Computed values

r2SCAN+rVV10//rev-vdW-DF2 predicts that the reaction Ru(cymene)(chd)* → Ru(cyclo[C(C(CH3)2)CHCHC(CH3)CHCH])(chd)* + H* on Ru(0001) precovered with 5.0 H per nm² (1.59 nm² cell, chd: 1,3-cyclohexadiene, cymene: p-cymene) (remark: the same calculation in rev-vdW-DF2 missed its lab check on clean surfaces' barriers; the search may have missed a lower arrangement of the layer; any barrier to entering the layer is left out) has an energy of the activated complex relative to the reactant in the gas phase of -1.91 eV.